With r²SCAN+rVV10, we obtain for a surface Ni atom (bonded to 4 Si, and to Cl of the adsorbate; 0.2 Å above the adsorbate-free surface's top heavy atom; one of 2 alike) beside reacted WOCl4 (split into Cl3OW (on Ni and Si) and Cl (on Si)) on bare NiSi(010), in the setting Pnma, whose b is the shortest axis (coverage 0.89 per nm²) (remark: the thin slab distorts; the surface is metastable, as it has a lower form; other products may be lower) a shortest bond length Ni-Si of 2.24 Å, a longest bond length Ni-Si of 2.37 Å and a bond length Ni-Cl (to the adsorbate) of 2.32 Å.